A Ga atom (bonded to 4 O; 2.99 Å from the defect) at an O vacancy holding one H (charge -1; as H on metal; the missing O was bonded to 2 Ga and 1 Zn; nearest metals Ga at 1.6 Å, Zn at 1.7 Å, Ga at 2.1 Å, Ga at 3.1 Å and Zn at 3.5 Å) in amorphous InGaZnO₄ quenched at 3 K/ps was studied in HSE06 on r2SCAN geometries (remark: such values missed their lab check; a learned potential made the glass; it may ionize in a larger cell; metals trap two of the electrons, and in HSE06 such forms are almost never as stable as charge +1), where its ⁷¹Ga quadrupole coupling C_Q (eQV_zz/h) equals -15.1 MHz.